Calculated properties

Calculations on Ni5Ga3 on InP(110) with DFT (r2SCAN) yield an interfacial energy of 0.91 J m-2.

Calculations on Y5Si3 on ZnO(0001) with DFT (r2SCAN) yield an interfacial energy of -4.50 J m-2.

Calculations on a hafnium carbide contact to α-Ga2O3(0001) with DFT (r2SCAN) yield an interfacial energy of -2.45 J m-2.

With DFT (r2SCAN), we obtain for an Ag3Sb contact to zinc oxide (000-1) an interfacial energy of 1.05 J m-2.

With DFT (r2SCAN), we obtain for ScCu on InP(110) an interfacial energy of -1.56 J m-2.

With DFT (r2SCAN), we obtain for a PdIn contact to O-terminated diamond(001) an interfacial energy of -1.77 J m-2.

Calculations on a scandium monosilicide contact to β-Ga2O3(001) with DFT (r2SCAN) yield an interfacial energy of -3.07 J m-2.

With DFT (r2SCAN), we obtain for Ta2C on H-terminated diamond(110) an interfacial energy of 1.73 J m-2.